Compound & Symmetry & Case & Method & Work function [eV] \\
\hline
LaPt2B2C & I4/mmm & (001) surface plane, outermost layer LaC, subsurface B & r2SCAN & 2.3 \\